Calculated properties

When NaCuMnSe₂ (space group P3m1) is calculated with r²SCAN, the E_f is -0.9 eV/atom. When Ni₇O₈ (space group Cmmm) is calculated with r²SCAN+U, the E_f is -1.1 eV/atom. We ran r²SCAN on SrMgTiO₄ (space group Pnma) and found that its E_f is -3.2 eV/atom. We ran r²SCAN on Pb₂O₃ (space group R-3c) and found that its E_f is -1.1 eV/atom. Experimentally, Pb2O3 (P21/c) has a formation enthalpy of -491.7 kJ/mol (298 K). When Fe3Sb (space group I4/mmm) is calculated with r²SCAN, the E_f is 0.1 eV/atom. We ran r²SCAN on CsAu3Te2 (space group P63/mmc) and found that its E_f is -0.4 eV/atom. We ran PBEsol on Heusler Ni₂VSn and found that its E_f is -0.1 eV/atom. When SrCuBiF (space group P4/nmm) is calculated with r²SCAN, the E_f is -1.7 eV/atom.